Within HSE06, a sulfur atom occupying an oxygen lattice site (SO) in HfO4Zr (Pc) (polar orthorhombic phase, Hf and Zr in alternate (001) planes, charge +1, spin 1/2, on the O site with 2 Hf and 1 Zr at a mean 2.11 Å, about C1 symmetry, nucleus: O with 2 Hf at 2.15 to 2.25 Å and 2 Zr at 2.18 to 2.23 Å, 2.88 Å from the atom with the most spin) (remark: this charge is never the stable one) is found to have an isotropic ¹⁷O hyperfine coupling a of -6.94 MHz, an axial ¹⁷O hyperfine coupling b (A∥ = a + 2b) of -3.44 MHz, a quadrupole coupling eQVzz/h of ¹⁷O of -1.62 MHz, a field-gradient asymmetry η of 0.36, a net spin on the atom (in its Voronoi cell) of 0.020 electrons and a net s spin on the atom (in its PAW sphere) of 0.001 electrons.

A sulfur atom occupying an oxygen lattice site (SO) in β-Ga2O3 (C2/m) (charge +1, spin 1/2, on the O site with 3 Ga at a mean 1.91 Å, about C1 symmetry, nucleus: O with 3 Ga at 1.85 to 1.92 Å, 3.24 Å from the atom with the most spin) was studied in HSE06 (remark: this charge is never the stable one), where its isotropic ¹⁷O hyperfine coupling a equals -10.8 MHz, its axial ¹⁷O hyperfine coupling b (A∥ = a + 2b) equals -4.78 MHz, its quadrupole coupling eQVzz/h of ¹⁷O equals 6.92 MHz, its field-gradient asymmetry η equals 0.17, its net spin on the atom (in its Voronoi cell) equals 0.029 electrons and its net s spin on the atom (in its PAW sphere) equals 0.001 electrons.